Within r²SCAN molecular dynamics, the recoil ejection of MoF from the surface of pristine Mo(110) after an uptake of 4.8 F atoms nm⁻² (kick along the outward normal to the group MoF as a whole with ligands that it shared with its neighbours, which has 10 Mo-Mo, 1 Mo-F and 2 F-Mo bonds to the surface and whose Mo lies 1.37 Å below the highest atom, 0.84 nm² cell at 0 K, one trajectory after a recoil of 9.81 eV) is found to have a restoring force on MoF at 14.33 fs of 4.89 eV/Å, a restoring force on MoF at 29.41 fs of 3.30 eV/Å, a restoring force on MoF at 46.13 fs of 2.21 eV/Å, a restoring force on MoF at 63.99 fs of 2.10 eV/Å, a restoring force on MoF at 86.7 fs of 1.93 eV/Å and a restoring force on MoF at 112.85 fs of 1.54 eV/Å.